DFT results

ωB97M-V/SMD//B3LYP-D4 gives H2SO4 attack on a Zr(OH)3-OZr(OH)3 cluster representing ZrO2 with Zr–O bond rupture in aqueous medium (3 additional explicit water molecules, 1 M preassociated etchant, incoming ligand binds to the metal first) (remark: this method missed its lab check; includes the metal's uptake of water; the metal may hold too few waters; forms with a further bridge, which can be much lower, were left out) an E_rel(Int3) vs. separated reactants, bond unbroken, new non-aqua group on the metal of -211.9 kJ/mol and a ΔE_elec of TS4 (Zr–O cleavage) vs. separated reactants of -188.3 kJ/mol.

ωB97M-V/SMD//B3LYP-D4 predicts that the cleavage of the Si–O bond by aqueous OH⁻ in the Si(OSiH3)F2-OSiH3 cluster model of SiO2 (6 additional explicit water molecules, 1 M etchant, associative mechanism) (remark: this method missed its lab check) has an electronic energy of the third intermediate (an adduct) with respect to the isolated reactants of -70.8 kJ/mol, a relative electronic energy of the H-transfer transition state TS4 (separated reactants as zero) of -66.6 kJ/mol, an electronic energy of INT4 (adduct) relative to the separated reactants of -81.9 kJ/mol, a ΔEel(INT5, adduct) vs. separated reactants of -77.4 kJ/mol, a ΔE_elec of TS5 (Si-O bond rupture) relative to infinitely separated reactants of -78.0 kJ/mol and a product complex (PC) electronic energy relative to infinitely separated reactants of -118.7 kJ/mol.